clean W(110) surface, reaction Hf(MeCp)2Me2 → C14H19Hf* + H* (by C-H scission; Hf(MeCp)2Me2 = dimethylbis(methylcyclopentadienyl)hafnium) at a full inhibitor layer of acetylacetone (enol) (bound by Hacac → C5H7O2* + ½ H2; 2.7 per nm²), slab cell with a surface area of 1.48 nm² | r2SCAN+rVV10 | q_Bader of the reacting W atom at the transition state 0.22 e | q_Bader of the reacting C atom at the transition state -0.14 e | q_Bader of the reacting H atom at the transition state -0.27 e